Crystal, Symmetry, Theory, Result
ZrTa5, Cmmm, r2SCAN, Zr 4d electron count per atom (filled states) 3.2; Zr 4d-band center vs. E_F (occupied states) -1.57 eV; Ta 5d electron count per atom (filled states) 4.0; Ta 5d-band center vs. E_F (occupied states) -1.63 eV
Mg2NiIr3Ge4, P-4m2, r2SCAN, real part of the dielectric constant at a wavelength of 633 nm -2.9; imaginary part of the relative permittivity at 633 nm 21
CsScNpSe5, Cmcm, r²SCAN+rVV10, N_v at 300 K 8.8e+18 cm⁻³; VB1–VB2 splitting in the spin channel of the VBM 0.41 eV; energy spacing ΔE between the α- and β-spin valence-band tops 0.58 eV
FePt5As, P4/mmm, r2SCAN, 11 component of the elastic stiffness tensor in Voigt notation 298 GPa; 12 component of the elastic stiffness tensor in Voigt notation 186 GPa; 13 component of the elastic stiffness tensor in Voigt notation 180 GPa; 33 component of the elastic stiffness tensor in Voigt notation 274 GPa; 44 component of the elastic stiffness tensor in Voigt notation 81.9 GPa; 66 component of the elastic stiffness tensor in Voigt notation 118 GPa
YCu2InO4, P-3m1, r²SCAN shifted to the HSE06 gap, zero-frequency electronic refractive index 2.05; high-frequency dielectric constant 4.21; real part of the complex refractive index at 589 nm 2.12; birefringence in the long-wavelength limit 0.142; birefringence at 589 nm 0.179; optical absorption edge at 1 μm⁻¹ (direct transitions only) 3.07 eV
Ca2Zn2As3, C2/m, r2SCAN, closest As–As contact distance 2.49 Å; nearest-neighbour bond length d(Zn–As) 2.50 Å; nearest-neighbour bond length d(Ca–As) 2.95 Å
CaLa3Mg2, P4/mmm, r2SCAN, free-carrier plasma energy without interband screening 2.17 eV; minimum unscreened plasma energy over polarizations 0.94 eV; lowest plasmon frequency 10.09 eV; negative of the ratio of the real to the imaginary part of the permittivity at 633 nm 0.68; solar-weighted absorptance of an optically thick sample 37 %; daylight transmittance of a 10 nm film 33 %
BaFeCoAs2, I-4m2, r2SCAN, free-carrier plasma frequency 1.55 eV; root mean square (RMS) electron velocity on the Fermi surface 2.26 ×10⁵ m/s; resistivity–mean free path product (ρλ) 49.5 ×10⁻¹⁶ Ω m²; smallest principal plasma frequency 1.52 eV; largest intraband plasma frequency 1.59 eV; resistivity × MFP along the best axis 46.9 ×10⁻¹⁶ Ω m²
Ca6PN2Br3, C2/m, r2SCAN, conduction-band effective mass 0.65 m_0
Ba2Mn2TiSi2O9(PO4), P-1, r²SCAN+U, fully spin-polarised energy range at the top of the valence band 0.00 eV; energy separation between the spin-up and spin-down conduction band minima 2.18 eV
CuZn2GeSe4, I-42m, r2SCAN, Cu-site V_zz 0.82 ×10²¹ V/m²; (V_xx − V_yy)/V_zz at the Cu site 0.00; modulus of the copper nuclear quadrupole coupling e²Qq/h 4.36 MHz; highest-frequency Cu NQR line 2.18 MHz; Zn-site V_zz 0.44 ×10²¹ V/m²; (V_xx − V_yy)/V_zz at the Zn site 0.00
Pd3Te2Se6, R-3, r2SCAN, formation energy from the elements -0.21 eV atom⁻¹
Ba2Sr3Ge3Si4, P-62m, r2SCAN, "absorption cross section per particle volume (C_abs/V) for a small sphere immersed in water, 400 to 700 nm 10 μm²/μm³; absorption cross section per particle volume (C_abs/V) for a small sphere immersed in water, 700 to 1350 nm 5.8 μm²/μm³"
KHgI3·H2O, Pna21, r²SCAN+rVV10, Bader volume averaged over K sites 22.4 Å^3; Bader volume averaged over Hg sites 27.4 Å^3; Bader volume averaged over O sites 19.8 Å^3; Bader volume averaged over H sites 2.8 Å^3; Bader volume averaged over I sites 50.0 Å^3
K8I4BrCl3, R-3m, r²SCAN+rVV10, formation energy from the elements -1.94 eV atom⁻¹
RbGd(SO4)2·H2O, P2_1/c, r2SCAN, H 1s electron count per atom (filled states) 0.3; band center ε_1s − E_VBM of occupied H states -6.86 eV; S 3p electron count per atom (filled states) 1.2; band center ε_3p − E_VBM of occupied S states -5.94 eV; O 2p electron count per atom (filled states) 4.9; band center ε_2p − E_VBM of occupied O states -2.77 eV
HoCuAs2, P4/nmm, r2SCAN, L* value 72; CIELAB a* 5; yellowness (b*) 6; chroma C* 8
In3(BF4)F2, Cmcm, r²SCAN+rVV10, formation energy from the elements -2.33 eV atom⁻¹
CaRh2In5, Immm, r2SCAN, energy width ΔE of the hyperbolic window 0.00 eV; average interband ε₂ between 800 and 2500 nm 40
Y2InSn3, Cmmm, r2SCAN, Bader volume averaged over Y sites 17.3 Å^3; Bader volume averaged over In sites 26.3 Å^3; Bader volume averaged over Sn sites 31.5 Å^3
Na3Rh2VSe6, C2/m, r2SCAN, conduction-band density-of-states effective mass 1.6 m_0; CB effective density of states at 300 K 5e+19 cm⁻³; CB1–CB2 separation within the CBM spin channel 0.75 eV; ΔE from CBM to opposite-spin CBM 0.62 eV; effective mass of holes 1.7 m_0; m_h* (DOS) 2.1 m_0
Mg3FeO4, C2/m, r²SCAN+U, electron effective mass m_e* along the b direction 0.39 m_0; electron mass 4° off the [10−1] direction 0.40 m_0; effective mass of electrons at an angle of 31° to the normal of the ab plane 0.47 m_0
Tb2Os3Si5, P4/mnc, r2SCAN, formation energy from the elements -0.79 eV atom⁻¹
Zr5RuRh2, Pbam, r2SCAN, Zr 4d electron count per atom (filled states) 3.0; Zr 4d-band center vs. E_F (occupied states) -2.24 eV; Ru 4d electron count per atom (filled states) 7.4; Ru 4d-band center vs. E_F (occupied states) -2.74 eV; Rh 4d electron count per atom (filled states) 8.3; Rh 4d-band center vs. E_F (occupied states) -3.12 eV